Calculated properties

Formula	Symmetry	Case	Theory	Remark	Result
α-gallium nitride	-	Cd_Ga-Si_Ga, charge 0, atom: Cd with 4 N at 2.17 to 2.23 Å, part of the defect	PBEsol ΔSCF on r²SCAN geometries	such values missed their lab check, which had only other elements	Cd 3d core-level binding energy shift relative to substitutional Cd on the Ga site in charge state -1 0.50 eV
clean Al(111)	-	B atom (in BCl2; bonded to 2 Cl, and to 2 Al of the surface) of the adsorbed product of the step BCl3 → BCl2* + Cl*, at a coverage of 0.91/nm²	r²SCAN ΔSCF on r²SCAN+rVV10 geometries	its lab check passed, but had no case like this; the product may have lower forms	B 1s core-level binding energy (CLBE, Fermi-level reference, aligned to one measured peak) 189.50 eV
a Si vacancy near the interface of SiO2 on Si0.75Ge0.25(110) strained to Si	-	8.5 Å into the Si0.75Ge0.25 from interface 2, at a site bonded to 1 Ge + 3 Si	HSE06	one site in one model; a nearby site is lower; a lower state of another sort isn't counted; this method missed its lab check	(-1/-2) charge transition level above the VBM of amorphous SiO2 4.72 eV; (-1/-2) charge transition level below the CBM of amorphous SiO2 2.75 eV
Ge(111) surface with each topmost Ge atom bonded to one H atom	-	etch step (*Ge)GeH2(OH) + HF(g) → *GeH + GeH2F(OH)(g) (HF breaking the last Ge-Ge back bond), 1.25 nm² surface cell	transition-state theory on HSE06-D3(BJ)//r²SCAN+rVV10 with a CCSD(T) cluster correction	r2SCAN+rVV10 missed its lab check on barriers	common logarithm of the rate in s⁻¹ per empty site for crossing the barrier from the gas at 1 Torr and 25 °C -27.6; common logarithm of the rate in s⁻¹ per empty site for crossing the barrier from the gas at 1 Torr and 250 °C -14.5; common logarithm of the rate in s⁻¹ per empty site for crossing the barrier from the gas at 1 Torr and 600 °C -7.4; log10 of the rate constant in s⁻¹ for passage from the adsorbed state through the TS at 25 °C -24.9; log10 of the rate constant in s⁻¹ for passage from the adsorbed state through the TS at 250 °C -8.9; log10 of the rate constant in s⁻¹ for passage from the adsorbed state through the TS at 600 °C -0.4
rhombohedral bismuth telluride	-	Si_Te defect, Wyckoff 6c, local environment 3 × Bi and 2 × Te, avg. neighbor distance 3.36 Å	DD-RSH-CAM	spin-orbit coupling matters here, and is left out; this method missed its lab check	trap level Et − Ev (0/2-) 0.28 eV; trap depth Ec − Et (0/2-) 0.41 eV
transition state for diffusion of F into the Al-terminated γ-TiAl(110) surface	-	indices of the four-atom cell, the most weakly bound atom of an adsorbed layer of 4.4 F atoms/nm² (3 per cell), with the others left on the surface, between its most stable site up to 2.15 Å deep and that 2.15 to 5 Å deep	rev-vdW-DF2	-	maximum displacement of a substrate atom due to all F atoms in the supercell 0.69 Å; elastic energy stored in the cell's host lattice by all its fluorine atoms 2.17 eV
a-GaZnO (Ga:Zn = 2:1)	-	Zn atom (bonded to 3 O and 1 H; to 4 O without the defect; 1.65 Å from the defect) at an O vacancy holding two H (charge +2; as one H on metal and a hydroxyl; the missing O was bonded to 2 Ga and 1 Zn; nearest metals Zn at 1.7 Å, Ga at 1.8 Å, Ga at 3.1 Å, Ga at 3.3 Å and Ga at 3.3 Å)	LAK on r²SCAN geometries	such values missed their lab check; a learned potential made the glass; includes a lasting rearrangement of the glass; the sign means little, as η is near 1	C_Q (e²qQ/h) of ⁶⁷Zn 11.7 MHz
a-GaZnO (Ga:Zn = 1:1)	-	Ga atom (bonded to 4 O; 3.26 Å from the defect) at an O vacancy (charge +2; the missing O was bonded to 2 Ga and 1 Zn; nearest metals Zn at 1.6 Å, Ga at 2.2 Å, Ga at 2.6 Å, Zn at 3.2 Å and Ga at 3.3 Å)	r²SCAN	not checked against measurements; a learned potential made the glass; includes a lasting rearrangement of the glass; without the cell's charged background, about 0.2 eV higher per unit of positive charge; with the core hole its sign may differ	Ga 1s BE shift (initial state only) vs. mean Ga BE of the defect-free film 0.09 eV; Ga 1s binding energy shift without final-state effects, relative to the same atom in the absence of the defect -0.34 eV
hexagonal boron nitride	-	B_N-C_N, at the measured lattice, charge 0, spin 1/2, about C1 symmetry, nucleus: B with 2 N at 1.44 to 1.48 Å and 1 B at 1.76 Å, 1.76 Å from the atom with the most spin	DD-PBE0 on HSE06 geometries	-	isotropic hyperfine parameter a for ¹¹B 37.1 MHz; ¹¹B anisotropic hyperfine constant b (A∥ = a + 2b) 9.33 MHz; ¹¹B quadrupolar coupling constant CQ 3.36 MHz; site spin magnetisation (Voronoi-cell integration) 0.115 electrons
H at an interstitial site in amorphous In-W oxide (In:W = 5:1 at. ratio)	-	independent structural model 4 with 165 atoms	HISS + transition-state theory with r²SCAN prefactors	a learned potential made the glass; the activation energy is too high, to judge by measurements on In-Ga-Zn oxides	diffusion activation energy of the defect (charge state +1, 100–400 °C) 1.49 eV; log10 of the diffusion prefactor in cm²/s (charge +1, 100 to 400 °C) -1.3
H2O2/m-HfO2(001) (clean surface)	-	coverage 0.95 per nm², reacted: split into O2H (on Hf) and H (on O), 1 O-H bond opened	HSE06-D3//r²SCAN+rVV10	the surface is metastable, as it has a lower form; other products may be lower	reactive chemisorption energy, gas-phase reference (negative = exothermic) -3.19 eV
diamond cubic Si	Fd-3m	S on Si's site next to S on Si's site, charge +1, spin 1/2, about D3d symmetry, nucleus: S with 3 Si at 2.29 to 2.30 Å, part of the defect, 2.29 Å from the atom with the most spin, mean of 2 alike	r²SCAN on HSE06 geometries	probably depends on the cell's size; sensitive to the k-mesh	³³S nuclear quadrupole coupling constant 27.9 MHz; site spin magnetisation (Voronoi-cell integration) 0.019 electrons
dissociation step RhCl(CO)2(ad) → RhCl(CO)(ad) + CO(ad) on Rh(211) precovered with 7.5 × 10¹⁴ CO/cm²	-	surface cell area 1.07 nm²	r²SCAN+rVV10//rev-vdW-DF2	the same calculation in rev-vdW-DF2 missed its lab check on clean surfaces' barriers; the saddle has no imaginary mode on a rigid slab; the saddle is mainly another motion than the bond's breaking; the slab's lower magnetic state isn't used	reaction barrier measured from the adsorbed reactant 0.05 eV; transition-state energy relative to that on the clean surface, both referenced to the gas phase 0.93 eV
GeSe2 in the amorphous state	-	one HF molecule, one amorphous cell, at the diffusion path's bottleneck, nearest atom 2.47 Å from its center in the gas-free matrix, minimum penetrant–matrix distance H–Se 2.36 Å	r²SCAN on r²SCAN+rVV10 geometries	not checked against measurements; a learned potential made the glass; what the saddle joins is unconfirmed; the top is approximate, as no saddle converged	gas permeation barrier, taken as the maximum insertion energy along the easiest path through the glass with respect to the free gas 0.09 eV; percolation barrier for diffusion through the glass, measured from the deepest site 0.52 eV
amorphous indium gallium zinc oxide with an atomic ratio of In:Ga:Zn = 2:1:2	-	O atom (bonded to 1 Ga and 2 Zn; to 1 In, 1 Ga and 2 Zn without the defect; 3.36 Å from the defect) at an O vacancy with one H 2.1 Å away (charge -1; as H on metal; the missing O was bonded to 3 In and 1 Zn; the metals nearest to the vacant site are Zn at 1.7 Å, In at 1.7 Å, In at 2.1 Å, In at 2.6 Å and Zn at 3.6 Å)	HSE06 on r²SCAN geometries	such values missed their lab check; a learned potential made the glass; it may ionize in a larger cell; metals trap two of the electrons, and in HSE06 such forms are almost never as stable as charge +1; the sign means little, as η is near 1	nuclear quadrupole coupling constant C_Q of ¹⁷O 2.95 MHz
amorphous indium gallium zinc oxide with an atomic ratio of In:Ga:Zn = 2:1:3	-	O atom (bonded to 1 In and 3 Zn; 2.57 Å from the defect) at interstitial H (charge -1; as H on metal; nearest metals Zn at 1.7 Å, Ga at 1.8 Å, In at 2.6 Å, Ga at 3.0 Å and Zn at 3.0 Å)	HSE06 on r²SCAN geometries	such values missed their lab check; a learned potential made the glass; usually not the lowest form at this charge	nuclear quadrupole coupling constant C_Q of ¹⁷O 3.19 MHz
bare β-Si3N4(0001)	-	Si atom (in C4H9Si; bonded to 4 C) of reacted SiMe4 (split into C4H9Si (on Si) and 3 × H (on N)), coverage 0.67 per nm²	PBEsol ΔSCF on r²SCAN+rVV10 geometries	its lab check passed, but had no case like this; the surface is metastable, as it has a lower form; other products may be lower	binding energy Eb of the silicon 2p3/2 level with respect to the vacuum level of the surface without adsorbates (calibrated to one measured line) 106.23 eV; Si 2p3/2 relative binding energy (substrate line set to zero) -0.50 eV
HfO2/SiO2 on strained Si0.5Ge0.5(001) with the in-plane lattice constant of Si	-	Si atom (bonded to 1 H at 1.63 Å, 3 Ge at 2.36 to 2.53 Å and 1 Si at 2.37 Å; bonded to the added H; 6.2 Å into the Si0.5Ge0.5 from the Si0.5Ge0.5/SiO2 interface at the channel's upper face) at interstitial H (charge -1; 7.2 Å into the Si0.5Ge0.5 from the Si0.5Ge0.5/SiO2 interface at the channel's upper face) in a stack	PBEsol ΔSCF on HSE06 geometries	atoms' shifts narrowly missed their lab check; one small model of the interface; the alloy is an ordered stand-in; the frozen core made Si's shifts 12% too large in test molecules	Si 2p CLS vs. the mean BE in the defect-free Si0.5Ge0.5 interior -0.36 eV; initial-state part of ΔEB(Si 2p) w.r.t. the mean EB of interior sites in Si0.5Ge0.5 with the defect absent -0.41 eV; total Si 2p BE shift minus its initial-state part (ref. mean line inside defect-free Si0.5Ge0.5) 0.05 eV
cubic magnesium oxide	No. 225	Ag_Mg defect, M_tot = 2 μ_B at q = +1, M_tot = 1 μ_B at q = 0	HSE06	such values missed their lab check	lattice relaxation energy in charge state +1, starting from the relaxed structure of charge state 0 1.08 eV; SHR in charge state +1, from the geometry of charge state 0 16; effective harmonic phonon energy of the q = +1 potential energy curve in the +1/0 configuration coordinate diagram 58 meV; lattice relaxation energy in charge state 0, starting from the relaxed structure of charge state +1 1.19 eV; SHR in charge state 0, from the geometry of charge state +1 17; effective harmonic phonon energy of the q = 0 potential energy curve in the +1/0 configuration coordinate diagram 61 meV
amorphous indium gallium zinc oxide with an atomic ratio of In:Ga:Zn = 1:4:1	-	O atom (bonded to 1 In and 2 Ga; to 2 In and 2 Ga without the defect; 2.61 Å from the defect) at an O vacancy (charge 0; the missing O was bonded to 3 Ga; nearest metals Ga at 2.2 Å, Ga at 2.3 Å, Ga at 2.3 Å, Zn at 2.8 Å and Ga at 3.1 Å)	LAK on r²SCAN geometries	such values missed their lab check; a learned potential made the glass; includes a lasting rearrangement of the glass	nuclear quadrupole coupling constant C_Q of ¹⁷O 3.37 MHz
Ru_Al substitutional defect at the Al3Sc(111)/Ti(0001) coincidence-lattice interface	-	1 solute per 0.87 nm², 1:4 surface unit cell match, twist angle 0°, Ti strain -1.6% and -1.6%	r²SCAN	not checked against measurements; an idealized interface, with no sites tried inside the Ti	solute binding energy at the most stable site relative to a substitutional site in bulk Al3Sc, negative if bound 0.20 eV
AlH2Cl on the mixed aluminum/ruthenium-terminated RuAl (110) surface	-	-	detailed balance with unit sticking on r²SCAN+rVV10//rev-vdW-DF2	the same calculation in rev-vdW-DF2 missed its lab check on binding energies; the slab's lower magnetic state isn't used	log10 of the rate constant for desorption in s⁻¹ at 200 °C -29.3; log10 of the rate constant for desorption in s⁻¹ at 300 °C -21.4; log10 of the rate constant for desorption in s⁻¹ at 400 °C -15.9
loss of one H atom from adsorbed Ir(CH2CHCH2)3 to the Ir(111) surface, leaving Ir(CH2CHCH2)2(CH2CHCH)* and H*, at a CH2CHCH2 precoverage of 1.9 per nm²	-	surface cell area 1.61 nm²	RPBE//rev-vdW-DF2	any barrier to entering the layer is left out	Ea,app (from the gas-phase reactant) 1.39 eV
hydroxylated (0001) surface of wurtzite ZnO with 5.6 bridging OH groups per nm²	-	Sn atom (in I3Sn; bonded to 3 I, and to 2 O of the surface) of the adsorbed product of the step O-H* + SnI4 → O-SnI3* + HI, at a coverage of 0.92/nm²	r²SCAN on r²SCAN+rVV10 geometries	the slab has an unscreened polarization field; the product may have lower forms; less sure, as electrons probably drifted into a level that the hole pulls down	final-state partial charge on Sn from Bader analysis, including the charge of the core hole 1.86 e; Bader electrons gained by the adsorbate upon core-hole creation (overestimates the charge transfer) 0.39